Computed values

crystal & space group & case & method & remark & result \\
\hline
4H-SiC & P6$_3$mc, hexagonal & (N$_\text{C}$ + H$_\text{i}$) complex, k configuration on the C sublattice, M(q = +1) = 1 μ_B, M(q = 0) = 0 μ_B & HSE06 + one-dimensional multiphonon theory & one charge is never the lowest (negative U); such values missed their lab check badly, and real capture can be far faster & direct multiphonon-emission cross section for valence-band hole capture at room temperature, q = 0 3.5e-15 cm²; direct multiphonon-emission cross section for valence-band hole capture at 150 K, q = 0 5.1e-15 cm²; direct multiphonon-emission cross section for valence-band hole capture at 450 K, q = 0 2.7e-15 cm²; C$_p$ (300 K, direct multiphonon capture, defect charge q = 0 before capture) 3.2e-08 cm³/s; activation energy of the hole capture cross section near 300 K for charge state 0 -0.02 eV \\
monoclinic HfO$_2$ & - & As$_\text{O}$ defect, O site with Hf coordination number 3 and average bond distance 2.08 Å, supercell moment 1 μB for charge +2, 0 μB for charge +1, metastable atomic arrangement for charge +1 & HSE06 + one-dimensional multiphonon theory & it has rearranged away from the named sites; one charge is never the lowest (negative U); other routes probably dominate; such values missed their lab check badly, and real capture can be far faster & electron capture cross-section σ$_n$ at room temperature via direct multiphonon emission, defect charge q = +2 before capture 9.6e-24 cm²; electron capture cross-section σ$_n$ at 450 K via direct multiphonon emission, defect charge q = +2 before capture 1.8e-22 cm²; electron capture coefficient C$_n$ at room temperature by direct multiphonon capture, initial charge state +2 9e-17 cm³/s; E$_a$ of the electron capture cross section around 300 K, defect initially in charge state +2 0.16 eV \\